Relaxed structures from a DFT study of interstitial Ni at the Si core of the basal 90° Shockley partial in SiC (P63mc)

They can include metastable forms and reference structures, such as a clean host or a free molecule. Learned potentials proposed many of the starting structures, and made any amorphous part.

The defect in the dipole's cell (C448NiSi448), relaxed in r2SCAN:
897
Lattice="19.5304 -20.1947 -1.4829 17.7455 20.1947 1.5496 0 0 12.3107" pbc="T T T"
C 7.013 -2.981 -0.082
Si 5.336 -2.254 -0.097
C 19.119 -17.968 0
Si 20.912 -17.344 -0.013
C 15.701 -15.42 0.018
C 20.991 -15.45 0.005
Si 17.472 -14.798 0.015
Si 22.782 -14.825 0.004
C 17.504 -12.905 0.026
C 22.818 -12.92 0.025
Si 15.741 -12.273 0.03
Si 21.045 -12.285 0.026
Si 26.391 -12.312 0.043
C 10.429 -10.416 0.031
C 15.737 -10.394 0.04
C 21.053 -10.39 0.039
C 26.4 -10.394 0.046
Si 13.963 -9.778 0.041
Si 19.272 -9.759 0.042
Si 24.62 -9.746 0.043
C 8.647 -7.954 0.006
C 24.616 -7.829 0.049
Si 10.419 -7.358 0.039
C 31.823 -5.319 0.044
Si 6.936 -4.854 -0.031
Si 28.188 -4.564 0.041
C 33.768 -2.818 0.031
C 28.188 -2.583 0.031
Si 32.01 -2.148 0.038
C 32.329 -0.266 0.039
C 13.939 -7.9 0.053
C 19.247 -7.863 0.054
C 29.976 -7.824 0.051
Si 15.693 -7.258 0.058
Si 21.019 -7.232 0.053
Si 26.402 -7.174 0.051
C 10.411 -5.509 0.061
C 15.639 -5.375 0.076
C 20.962 -5.34 0.063
C 26.386 -5.252 0.055
Si 12.136 -4.819 0.08
Si 17.386 -4.728 0.073
Si 22.73 -4.694 0.062
C 12.081 -2.934 0.124
C 17.268 -2.836 0.088
C 22.602 -2.8 0.074
Si 15.473 -2.219 0.106
Si 20.778 -2.188 0.077
Si 26.224 -2.062 0.068
C 15.244 -0.334 0.131
C 20.564 -0.304 0.079
C 25.815 -0.231 0.102
Si 18.758 0.323 0.09
Si 24.041 0.359 0.077
Si 10.318 -2.408 0.153
Si 13.42 0.279 0.185
C 9.895 -0.575 0.449
C 8.309 -0.559 1.103
Si 7.891 -2.392 1.443
C 2.936 -0.318 1.433
Si 4.763 0.293 1.377
C 4.942 2.184 1.44
Si 6.78 2.768 1.442
Si 18.256 -17.331 1.541
C 23.662 -15.47 1.539
Si 20.117 -14.811 1.547
Si 7.767 -7.353 1.539
C 7.78 -5.497 1.523
C 4.442 -2.877 1.455
Si 2.72 -2.214 1.465
C 29.722 -0.192 1.517
Si 36.707 0.334 1.546
C 6.823 4.677 1.496
C 12.208 9.779 1.549
Si 10.431 10.44 1.542
C 15.803 12.309 1.536
C 21.101 12.282 1.536
Si 17.587 12.931 1.533
Si 22.872 12.885 1.536
Si 12.247 12.974 1.535
C 17.65 14.823 1.517
C 22.91 14.762 1.515
Si 14.112 15.483 1.522
Si 19.44 15.451 1.51
C 19.564 17.348 1.483
Si 17.822 17.995 1.493
C 18.336 -15.439 1.551
Si 14.839 -14.774 1.557
C 14.861 -12.892 1.567
C 20.155 -12.912 1.562
C 25.491 -12.944 1.576
Si 13.094 -12.271 1.569
Si 18.386 -12.282 1.567
Si 23.715 -12.294 1.568
C 13.089 -10.405 1.577
C 18.389 -10.393 1.578
C 23.726 -10.388 1.578
Si 11.313 -9.808 1.572
Si 16.613 -9.764 1.582
Si 21.943 -9.754 1.579
Si 27.293 -9.745 1.588
C 11.3 -7.946 1.579
C 16.585 -7.875 1.594
C 21.927 -7.85 1.589
C 27.298 -7.816 1.589
Si 13.052 -7.298 1.593
Si 18.348 -7.243 1.595
Si 23.706 -7.208 1.59
Si 29.083 -7.166 1.588
C 13.015 -5.425 1.615
C 18.289 -5.356 1.608
C 23.663 -5.309 1.596
C 29.099 -5.231 1.581
Si 9.541 -4.919 1.601
Si 14.747 -4.752 1.619
Si 20.046 -4.715 1.604
Si 30.935 -4.658 1.58
Si 25.445 -4.641 1.597
C 14.645 -2.86 1.644
C 19.92 -2.823 1.613
C 31.023 -2.76 1.57
C 25.35 -2.745 1.604
Si 18.114 -2.202 1.625
Si 23.483 -2.154 1.606
Si 34.693 -2.186 1.565
Si 29.233 -2.032 1.561
C 17.905 -0.317 1.631
C 23.206 -0.279 1.615
C 34.919 -0.292 1.563
Si 21.409 0.337 1.616
Si 31.47 0.385 1.552
C 10.508 2.086 1.644
C 15.932 2.203 1.63
C 21.244 2.229 1.603
C 31.612 2.28 1.565
C 26.443 2.38 1.592
Si 12.3 2.77 1.638
Si 17.694 2.838 1.613
Si 22.987 2.871 1.595
Si 33.379 2.887 1.562
Si 28.175 3.027 1.569
C 12.236 4.673 1.596
C 17.612 4.727 1.591
C 22.921 4.757 1.583
C 28.184 4.877 1.573
Si 8.628 5.289 1.559
Si 14.019 5.333 1.592
Si 19.377 5.365 1.585
Si 24.666 5.423 1.579
Si 29.954 5.455 1.573
C 8.638 7.221 1.552
C 13.992 7.241 1.571
C 19.339 7.257 1.57
C 24.644 7.295 1.573
C 29.957 7.324 1.578
Si 12.205 7.866 1.565
Si 17.558 7.88 1.569
Si 22.87 7.891 1.569
Si 28.181 7.922 1.578
C 17.552 9.771 1.554
C 22.857 9.764 1.558
Si 15.778 10.407 1.55
Si 21.09 10.395 1.553
Si 26.397 10.378 1.566
C 9.557 -3.089 1.663
Si 12.863 -2.26 1.671
Si 16.095 0.309 1.657
Si 26.686 0.518 1.667
C 12.571 -0.377 1.752
Si 10.702 0.186 1.887
Si 7.493 0.207 2.751
C 5.623 -0.36 2.886
Si 6.936 -4.854 3.047
C 7.014 -2.981 2.995
Si 5.337 -2.254 2.981
Si 2.082 0.321 2.986
Si 28.843 0.54 2.972
C 7.687 2.105 2.97
C 2.248 2.213 3.004
Si 4.061 2.827 2.989
Si 5.934 5.334 3.037
Si 22.073 15.421 3.046
C 16.914 17.36 3.04
C 19.109 -17.969 3.078
Si 20.907 -17.345 3.065
C 20.989 -15.451 3.082
C 15.694 -15.424 3.095
Si 17.467 -14.801 3.092
Si 22.781 -14.826 3.082
C 17.502 -12.908 3.103
C 22.817 -12.921 3.102
Si 15.738 -12.276 3.107
Si 21.044 -12.286 3.103
Si 26.391 -12.313 3.121
C 10.429 -10.419 3.109
C 15.736 -10.396 3.118
C 21.052 -10.391 3.116
C 26.4 -10.395 3.123
Si 13.963 -9.779 3.118
Si 19.272 -9.76 3.119
Si 24.62 -9.746 3.12
C 8.647 -7.955 3.084
C 13.939 -7.901 3.13
C 19.248 -7.864 3.131
C 24.615 -7.829 3.127
C 29.976 -7.825 3.127
Si 10.419 -7.359 3.117
Si 15.693 -7.259 3.135
Si 21.019 -7.231 3.13
Si 26.4 -7.175 3.128
C 10.411 -5.51 3.138
C 20.962 -5.34 3.14
C 26.384 -5.254 3.131
C 31.82 -5.319 3.12
Si 22.731 -4.693 3.136
Si 28.183 -4.57 3.116
C 22.609 -2.801 3.14
C 33.753 -2.814 3.104
C 28.177 -2.596 3.102
Si 20.78 -2.187 3.148
Si 26.217 -2.066 3.146
Si 31.986 -2.149 3.105
C 20.549 -0.305 3.147
C 32.28 -0.264 3.099
Si 34.061 0.349 3.096
C 34.22 2.241 3.099
C 23.863 2.257 3.137
C 29.02 2.402 3.096
Si 9.544 2.693 3.136
Si 20.349 2.852 3.139
Si 30.776 2.944 3.099
Si 25.572 2.956 3.122
C 9.528 4.628 3.115
C 14.933 4.711 3.135
C 20.272 4.738 3.125
C 25.547 4.824 3.119
C 30.82 4.819 3.108
Si 11.32 5.298 3.126
Si 16.707 5.354 3.127
Si 22.029 5.38 3.119
Si 27.301 5.466 3.111
C 11.311 7.222 3.106
C 16.671 7.252 3.11
C 21.996 7.266 3.109
C 27.295 7.326 3.115
Si 9.532 7.867 3.091
Si 14.885 7.873 3.108
Si 20.22 7.882 3.107
Si 25.52 7.909 3.111
C 9.538 9.79 3.08
C 14.884 9.772 3.092
C 20.208 9.766 3.094
C 25.511 9.77 3.105
Si 13.107 10.417 3.087
Si 18.439 10.403 3.09
Si 23.738 10.384 3.096
C 13.131 12.327 3.075
C 18.46 12.298 3.075
C 23.74 12.257 3.08
Si 14.924 12.943 3.074
Si 20.236 12.917 3.072
C 14.985 14.838 3.062
C 20.293 14.806 3.053
Si 16.787 15.463 3.055
C 15.639 -5.376 3.153
Si 12.136 -4.819 3.158
Si 17.385 -4.728 3.15
C 12.081 -2.934 3.201
C 17.266 -2.836 3.163
Si 10.318 -2.408 3.23
Si 15.473 -2.219 3.183
C 15.245 -0.333 3.208
C 25.824 -0.222 3.196
Si 18.751 0.323 3.163
Si 24.034 0.362 3.159
C 13.241 2.171 3.188
C 18.597 2.216 3.152
Si 15.014 2.819 3.166
Si 13.421 0.279 3.262
C 9.895 -0.575 3.527
C 8.309 -0.559 4.18
C 4.443 -2.877 4.533
Si 7.891 -2.392 4.521
Si 2.721 -2.214 4.543
C 2.94 -0.319 4.512
C 29.648 -0.199 4.547
Si 4.764 0.293 4.455
C 4.943 2.184 4.518
Si 6.781 2.768 4.52
Si 18.248 -17.333 4.619
C 23.661 -15.471 4.616
C 18.331 -15.442 4.628
Si 14.835 -14.778 4.635
Si 20.114 -14.812 4.624
C 14.858 -12.895 4.645
C 20.153 -12.913 4.639
Si 13.092 -12.274 4.646
Si 18.385 -12.283 4.643
Si 23.715 -12.294 4.645
Si 11.313 -9.809 4.65
Si 7.767 -7.353 4.617
C 7.78 -5.497 4.6
C 31.008 -2.763 4.645
Si 34.679 -2.185 4.639
Si 29.213 -2.052 4.621
C 34.879 -0.29 4.645
Si 36.688 0.334 4.626
Si 31.417 0.384 4.608
C 31.594 2.274 4.637
Si 33.365 2.883 4.635
Si 28.167 3.019 4.631
C 6.823 4.677 4.573
C 28.181 4.868 4.646
Si 8.628 5.289 4.636
Si 29.951 5.45 4.646
C 8.638 7.221 4.63
C 13.992 7.24 4.649
C 19.339 7.257 4.648
Si 12.205 7.865 4.643
Si 17.558 7.879 4.646
Si 22.869 7.892 4.647
C 12.208 9.779 4.627
C 17.552 9.77 4.632
C 22.857 9.764 4.636
Si 10.431 10.44 4.618
Si 15.778 10.407 4.629
Si 21.09 10.395 4.63
Si 26.397 10.377 4.644
C 15.803 12.309 4.615
C 21.101 12.282 4.614
Si 17.588 12.931 4.611
Si 22.873 12.885 4.614
Si 12.246 12.974 4.611
C 17.65 14.823 4.597
C 22.91 14.762 4.593
Si 14.108 15.484 4.598
Si 19.44 15.451 4.588
C 19.564 17.348 4.563
Si 17.823 17.995 4.574
C 18.018 19.892 4.566
C 25.49 -12.944 4.653
C 13.088 -10.407 4.654
C 18.388 -10.394 4.655
C 23.726 -10.389 4.655
Si 16.613 -9.764 4.658
Si 21.942 -9.755 4.657
Si 27.292 -9.746 4.665
C 11.301 -7.947 4.656
C 16.585 -7.875 4.671
C 21.925 -7.851 4.667
C 27.297 -7.819 4.666
Si 13.052 -7.299 4.67
Si 18.348 -7.243 4.672
Si 23.704 -7.21 4.667
Si 29.082 -7.172 4.663
C 13.016 -5.425 4.692
C 18.288 -5.356 4.685
C 23.659 -5.312 4.673
C 29.095 -5.241 4.655
Si 9.542 -4.919 4.679
Si 14.748 -4.752 4.696
Si 20.045 -4.715 4.68
Si 30.929 -4.662 4.655
Si 25.44 -4.647 4.67
C 9.557 -3.089 4.741
C 14.646 -2.859 4.722
C 19.918 -2.822 4.686
C 25.339 -2.751 4.681
Si 12.863 -2.26 4.749
Si 18.112 -2.201 4.7
Si 23.467 -2.158 4.678
C 17.903 -0.316 4.708
C 23.159 -0.284 4.674
Si 16.094 0.309 4.735
Si 21.379 0.337 4.683
C 10.508 2.086 4.722
C 15.931 2.203 4.708
C 21.237 2.23 4.679
C 26.428 2.389 4.667
Si 12.301 2.77 4.715
Si 17.693 2.838 4.69
Si 22.976 2.878 4.667
C 12.236 4.673 4.674
C 17.611 4.727 4.669
C 22.918 4.761 4.66
Si 14.019 5.333 4.669
Si 19.377 5.365 4.662
Si 24.663 5.427 4.653
C 24.643 7.297 4.651
C 29.956 7.319 4.655
Si 28.181 7.918 4.655
C 12.572 -0.377 4.83
Si 26.61 0.532 4.773
Si 10.702 0.186 4.964
Si 7.494 0.207 5.829
C 5.624 -0.36 5.964
Si 28.773 0.538 6.003
C 7.687 2.105 6.048
Si 20.907 -17.345 6.14
Si 6.936 -4.854 6.125
C 7.014 -2.981 6.073
Si 5.337 -2.254 6.059
Si 2.081 0.321 6.06
C 2.247 2.213 6.08
Si 4.061 2.827 6.066
Si 5.933 5.334 6.114
Si 20.237 12.917 6.149
C 14.981 14.841 6.14
C 20.293 14.806 6.131
Si 22.074 15.421 6.124
Si 16.784 15.465 6.132
C 16.905 17.364 6.116
C 19.109 -17.969 6.152
C 20.988 -15.451 6.159
C 15.691 -15.424 6.174
Si 17.467 -14.801 6.169
Si 22.78 -14.826 6.159
C 17.502 -12.908 6.181
C 22.817 -12.921 6.179
Si 15.739 -12.274 6.184
Si 21.044 -12.287 6.18
Si 26.391 -12.313 6.199
C 10.429 -10.419 6.186
C 15.737 -10.395 6.194
C 21.052 -10.392 6.193
C 26.4 -10.396 6.201
Si 13.963 -9.779 6.195
Si 19.272 -9.76 6.196
Si 24.619 -9.749 6.197
C 8.648 -7.955 6.161
C 13.939 -7.901 6.207
C 19.246 -7.865 6.208
C 24.613 -7.833 6.204
C 29.975 -7.825 6.205
Si 10.419 -7.359 6.194
Si 15.693 -7.259 6.213
Si 21.017 -7.233 6.208
Si 26.397 -7.182 6.204
C 10.411 -5.51 6.216
C 15.639 -5.375 6.231
C 20.958 -5.342 6.217
C 26.377 -5.262 6.206
C 31.817 -5.318 6.197
Si 12.136 -4.819 6.235
Si 17.386 -4.727 6.228
Si 22.725 -4.697 6.212
Si 28.177 -4.586 6.188
C 17.268 -2.835 6.242
C 22.589 -2.803 6.211
C 33.743 -2.806 6.178
C 28.168 -2.62 6.172
Si 20.768 -2.186 6.223
Si 31.972 -2.153 6.178
Si 26.196 -2.081 6.226
C 20.544 -0.303 6.229
C 32.184 -0.256 6.194
C 25.696 -0.236 6.212
Si 18.747 0.323 6.243
Si 23.942 0.369 6.211
Si 34.019 0.353 6.181
C 18.595 2.216 6.231
C 34.203 2.241 6.177
C 23.851 2.264 6.213
C 29.005 2.384 6.166
Si 9.544 2.693 6.214
Si 15.014 2.819 6.244
Si 20.346 2.852 6.218
Si 30.764 2.939 6.171
Si 25.56 2.976 6.187
C 9.529 4.628 6.193
C 14.933 4.711 6.213
C 20.272 4.738 6.203
C 25.544 4.83 6.198
C 30.813 4.813 6.185
Si 11.32 5.298 6.204
Si 16.707 5.354 6.205
Si 22.028 5.382 6.197
Si 27.305 5.458 6.189
C 11.311 7.221 6.183
C 16.671 7.252 6.188
C 21.995 7.267 6.187
C 27.297 7.319 6.194
Si 9.532 7.867 6.169
Si 14.885 7.873 6.185
Si 20.219 7.883 6.185
Si 25.521 7.907 6.19
C 9.538 9.79 6.158
C 14.883 9.772 6.17
C 20.208 9.766 6.172
C 25.512 9.768 6.183
Si 13.107 10.417 6.164
Si 18.439 10.403 6.168
Si 23.739 10.382 6.173
C 13.13 12.328 6.152
C 18.46 12.298 6.153
C 23.74 12.256 6.158
Si 14.923 12.944 6.151
C 12.081 -2.934 6.279
Si 10.319 -2.408 6.308
Si 15.474 -2.218 6.261
C 15.245 -0.333 6.286
Si 13.421 0.279 6.34
C 13.241 2.171 6.266
C 9.895 -0.575 6.604
C 8.309 -0.559 7.258
Si 4.764 0.293 7.532
C 4.442 -2.877 7.61
Si 7.891 -2.392 7.598
Si 2.72 -2.214 7.619
C 2.938 -0.319 7.587
C 4.943 2.184 7.595
Si 6.781 2.768 7.597
C 19.562 17.348 7.639
Si 17.819 17.995 7.649
C 18.016 19.891 7.637
Si 18.254 -17.331 7.694
C 23.661 -15.47 7.693
C 18.334 -15.44 7.705
Si 14.846 -14.765 7.717
Si 20.116 -14.811 7.701
C 14.863 -12.887 7.723
C 20.154 -12.913 7.717
C 25.49 -12.944 7.731
Si 13.094 -12.271 7.724
Si 18.386 -12.282 7.721
Si 23.714 -12.295 7.723
C 13.088 -10.406 7.731
C 18.389 -10.393 7.733
C 23.725 -10.389 7.734
Si 11.313 -9.808 7.727
Si 16.613 -9.764 7.736
Si 21.94 -9.757 7.734
Si 27.292 -9.746 7.743
C 11.301 -7.947 7.734
C 16.585 -7.875 7.749
C 21.921 -7.855 7.745
C 27.296 -7.818 7.744
Si 7.767 -7.353 7.694
Si 13.052 -7.298 7.748
Si 18.348 -7.243 7.75
Si 23.699 -7.218 7.744
Si 29.081 -7.171 7.742
C 7.78 -5.497 7.678
C 29.093 -5.238 7.735
Si 25.425 -4.669 7.743
Si 30.93 -4.663 7.734
C 25.277 -2.778 7.732
C 31.025 -2.757 7.716
Si 23.429 -2.161 7.749
Si 34.678 -2.184 7.714
Si 29.227 -2.115 7.689
C 34.885 -0.29 7.703
C 29.404 -0.194 7.694
Si 36.691 0.334 7.693
Si 31.359 0.41 7.735
Si 26.352 0.559 7.703
C 31.572 2.284 7.725
C 26.434 2.376 7.734
Si 33.362 2.883 7.717
Si 28.182 2.993 7.717
C 6.823 4.677 7.651
C 17.611 4.727 7.747
C 22.917 4.763 7.74
C 28.181 4.847 7.728
Si 8.628 5.289 7.714
Si 14.019 5.332 7.747
Si 19.376 5.365 7.741
Si 24.663 5.425 7.738
Si 29.951 5.446 7.727
C 8.638 7.221 7.707
C 13.992 7.24 7.727
C 19.339 7.258 7.726
C 24.644 7.295 7.73
C 29.954 7.316 7.734
Si 12.205 7.865 7.72
Si 17.558 7.88 7.724
Si 22.869 7.891 7.726
Si 28.181 7.918 7.732
C 12.208 9.779 7.705
C 17.551 9.771 7.709
C 22.858 9.763 7.714
Si 10.431 10.439 7.696
Si 15.778 10.408 7.706
Si 21.09 10.395 7.708
Si 26.398 10.377 7.722
C 15.803 12.31 7.692
C 21.102 12.281 7.691
Si 17.587 12.931 7.688
Si 22.873 12.885 7.692
Si 12.245 12.974 7.689
C 17.649 14.824 7.673
C 22.911 14.761 7.671
Si 14.103 15.487 7.675
Si 19.44 15.451 7.665
C 13.016 -5.425 7.77
C 18.288 -5.356 7.763
C 23.649 -5.323 7.75
Si 9.542 -4.919 7.756
Si 14.748 -4.752 7.774
Si 20.045 -4.715 7.759
C 9.557 -3.089 7.819
C 14.646 -2.859 7.8
C 19.92 -2.821 7.768
Si 12.863 -2.26 7.827
Si 18.113 -2.201 7.78
C 17.903 -0.316 7.789
C 23.158 -0.28 7.769
Si 16.094 0.309 7.814
Si 21.374 0.338 7.771
C 10.508 2.086 7.8
C 15.931 2.203 7.786
C 21.236 2.231 7.759
Si 12.301 2.77 7.793
Si 17.693 2.838 7.769
Si 22.973 2.883 7.75
C 12.236 4.673 7.752
C 12.572 -0.377 7.907
Si 10.702 0.186 8.042
Ni 27.62 -0.727 8.831
Si 7.494 0.207 8.906
C 5.623 -0.36 9.041
Si 5.337 -2.254 9.136
Si 2.081 0.321 9.135
C 7.687 2.105 9.126
Si 4.061 2.827 9.143
C 19.114 -17.968 9.229
Si 20.91 -17.344 9.218
C 20.99 -15.45 9.236
Si 17.474 -14.796 9.249
Si 22.781 -14.826 9.237
C 8.647 -7.954 9.239
Si 6.936 -4.854 9.202
C 7.014 -2.981 9.151
C 32.236 -0.258 9.241
Si 34.046 0.352 9.238
C 2.248 2.213 9.155
Si 5.933 5.334 9.191
Si 9.532 7.867 9.247
C 9.538 9.79 9.236
C 14.883 9.773 9.247
C 20.208 9.766 9.249
Si 13.106 10.417 9.242
Si 18.439 10.403 9.245
C 13.129 12.329 9.23
C 18.46 12.299 9.23
C 23.74 12.256 9.235
Si 14.923 12.945 9.228
Si 20.237 12.917 9.227
C 14.981 14.843 9.215
C 20.293 14.806 9.208
Si 22.074 15.421 9.201
Si 16.784 15.466 9.209
C 16.903 17.364 9.192
C 15.704 -15.416 9.252
C 17.505 -12.904 9.259
C 22.818 -12.92 9.258
Si 15.742 -12.271 9.263
Si 21.044 -12.286 9.258
Si 26.391 -12.313 9.277
C 10.429 -10.417 9.263
C 15.737 -10.393 9.273
C 21.052 -10.392 9.271
C 26.4 -10.395 9.279
Si 13.963 -9.778 9.273
Si 19.271 -9.76 9.274
Si 24.619 -9.748 9.275
C 13.939 -7.9 9.285
C 19.246 -7.864 9.286
C 24.613 -7.831 9.282
C 29.975 -7.823 9.284
Si 10.419 -7.358 9.272
Si 15.693 -7.259 9.29
Si 21.017 -7.233 9.286
Si 26.398 -7.177 9.283
C 10.411 -5.509 9.294
C 15.64 -5.375 9.309
C 20.959 -5.342 9.296
C 26.378 -5.251 9.285
C 31.819 -5.316 9.274
Si 12.136 -4.819 9.313
Si 17.386 -4.728 9.306
Si 22.726 -4.699 9.294
Si 28.186 -4.575 9.279
C 17.268 -2.835 9.321
C 22.598 -2.803 9.302
C 33.75 -2.809 9.258
C 28.297 -2.647 9.283
Si 15.474 -2.218 9.339
Si 20.771 -2.187 9.308
Si 31.983 -2.151 9.265
Si 26.017 -2.127 9.292
C 20.548 -0.304 9.316
C 25.763 -0.215 9.331
Si 18.749 0.323 9.325
Si 23.987 0.386 9.3
C 13.241 2.171 9.344
C 18.596 2.216 9.31
C 34.213 2.242 9.25
C 23.857 2.267 9.289
C 29.034 2.456 9.287
Si 9.544 2.693 9.292
Si 15.014 2.819 9.322
Si 20.347 2.853 9.299
Si 25.575 2.954 9.302
Si 30.801 2.978 9.277
C 9.528 4.628 9.27
C 14.933 4.711 9.291
C 20.272 4.738 9.282
C 25.551 4.817 9.275
C 30.826 4.837 9.271
Si 11.32 5.298 9.282
Si 16.707 5.354 9.283
Si 22.028 5.381 9.279
Si 27.305 5.46 9.27
C 11.311 7.222 9.261
C 16.671 7.252 9.266
C 21.995 7.266 9.266
C 27.297 7.321 9.269
Si 14.885 7.873 9.263
Si 20.219 7.883 9.263
Si 25.521 7.908 9.267
C 25.512 9.769 9.261
Si 23.739 10.383 9.251
C 12.081 -2.934 9.357
Si 10.318 -2.408 9.386
C 15.246 -0.333 9.365
Si 13.421 0.279 9.418
Si 29.022 0.662 9.458
C 9.895 -0.575 9.682
C 8.309 -0.559 10.336
Si 4.763 0.293 10.609
C 4.442 -2.877 10.687
Si 7.891 -2.392 10.676
Si 2.72 -2.214 10.697
C 2.937 -0.318 10.664
C 4.942 2.184 10.672
Si 6.781 2.768 10.675
C 6.823 4.677 10.728
C 17.649 14.824 10.75
C 22.911 14.762 10.748
Si 19.44 15.451 10.742
C 19.562 17.348 10.715
Si 17.82 17.995 10.725
C 18.017 19.892 10.708
Si 18.263 -17.329 10.775
C 23.662 -15.47 10.771
C 18.34 -15.437 10.784
Si 14.844 -14.769 10.793
Si 20.119 -14.81 10.78
C 14.863 -12.888 10.8
C 20.156 -12.911 10.795
C 25.491 -12.944 10.809
Si 13.096 -12.268 10.803
Si 18.388 -12.28 10.8
Si 23.715 -12.294 10.801
C 13.089 -10.403 10.81
C 18.389 -10.393 10.811
C 23.726 -10.388 10.812
Si 11.313 -9.807 10.805
Si 16.614 -9.763 10.815
Si 21.941 -9.755 10.812
Si 27.293 -9.744 10.821
C 11.301 -7.946 10.811
C 16.585 -7.874 10.827
C 21.924 -7.853 10.822
C 27.298 -7.815 10.821
Si 7.767 -7.352 10.772
Si 13.052 -7.298 10.826
Si 18.348 -7.243 10.828
Si 23.702 -7.213 10.823
Si 29.084 -7.167 10.822
C 7.78 -5.497 10.755
C 13.016 -5.425 10.848
C 18.288 -5.356 10.841
C 23.656 -5.316 10.83
C 29.1 -5.234 10.816
Si 9.542 -4.919 10.834
Si 20.046 -4.715 10.839
Si 25.436 -4.661 10.835
Si 30.938 -4.659 10.816
C 19.921 -2.822 10.849
C 31.047 -2.761 10.819
Si 23.45 -2.156 10.848
Si 34.686 -2.185 10.794
Si 29.271 -2.043 10.82
C 23.198 -0.279 10.843
C 34.897 -0.289 10.776
Si 21.398 0.339 10.848
Si 36.698 0.334 10.768
Si 31.515 0.395 10.835
C 21.242 2.23 10.836
C 31.62 2.289 10.806
C 26.453 2.374 10.825
Si 17.694 2.838 10.848
Si 22.982 2.877 10.835
Si 33.386 2.893 10.8
Si 28.173 3.044 10.837
C 12.236 4.673 10.829
C 17.612 4.727 10.825
C 22.92 4.76 10.818
C 28.184 4.884 10.813
Si 8.628 5.289 10.792
Si 14.019 5.333 10.825
Si 19.377 5.365 10.819
Si 24.667 5.422 10.817
Si 29.956 5.461 10.813
C 8.638 7.221 10.785
C 13.992 7.241 10.804
C 19.339 7.258 10.804
C 24.645 7.294 10.806
C 29.958 7.327 10.813
Si 12.204 7.866 10.798
Si 17.558 7.88 10.802
Si 22.87 7.89 10.803
Si 28.181 7.92 10.81
C 12.208 9.779 10.782
C 17.551 9.771 10.787
C 22.858 9.763 10.792
Si 10.431 10.44 10.775
Si 15.778 10.408 10.783
Si 21.09 10.395 10.786
Si 26.397 10.378 10.8
C 15.803 12.31 10.768
C 21.102 12.281 10.769
Si 17.587 12.931 10.766
Si 22.873 12.885 10.769
Si 12.245 12.975 10.767
Si 14.106 15.486 10.753
Si 14.748 -4.752 10.852
C 9.557 -3.089 10.896
C 14.646 -2.86 10.878
C 25.31 -2.765 10.863
Si 12.863 -2.26 10.904
Si 18.114 -2.202 10.859
C 17.905 -0.316 10.869
C 29.785 -0.182 10.867
Si 16.095 0.309 10.893
Si 26.692 0.508 10.91
C 10.508 2.086 10.877
C 15.932 2.203 10.864
Si 12.301 2.77 10.871
C 12.572 -0.377 10.985
Si 10.702 0.186 11.12
Si 7.493 0.207 11.984
C 5.622 -0.36 12.119
Si 2.082 0.322 12.214
C 7.686 2.106 12.203
C 2.249 2.214 12.234
Si 4.061 2.827 12.221
Si 34.091 0.35 12.336
Si 28.85 0.546 12.335
C 34.231 2.244 12.333
C 29.035 2.416 12.347
Si 30.787 2.953 12.346
C 9.528 4.628 12.348
C 30.826 4.827 12.345
Si 5.934 5.334 12.269
C 11.311 7.222 12.339
C 16.671 7.252 12.343
C 21.996 7.265 12.343
C 27.295 7.33 12.349
Si 9.532 7.868 12.324
Si 14.885 7.873 12.341
Si 20.22 7.882 12.34
Si 25.52 7.91 12.345
C 9.538 9.791 12.313
C 14.883 9.773 12.325
C 20.208 9.766 12.327
C 25.511 9.771 12.338
Si 13.106 10.417 12.32
Si 18.439 10.403 12.323
Si 23.738 10.384 12.329
C 13.13 12.329 12.307
C 18.46 12.298 12.307
C 23.74 12.257 12.313
Si 14.924 12.944 12.305
Si 20.236 12.917 12.304
C 14.983 14.84 12.292
C 20.293 14.806 12.285
Si 22.073 15.421 12.279
Si 16.786 15.465 12.287
C 16.909 17.362 12.269
C 13.241 2.171 12.421
C 18.599 2.216 12.387
C 23.868 2.254 12.367
Si 9.544 2.693 12.369
Si 15.014 2.819 12.4
Si 20.351 2.851 12.376
Si 25.58 2.949 12.367
C 14.933 4.711 12.368
C 20.273 4.737 12.359
C 25.551 4.819 12.353
Si 11.32 5.298 12.359
Si 16.707 5.354 12.361
Si 22.03 5.38 12.355
Si 27.301 5.472 12.352
C 18.018 19.892 13.789
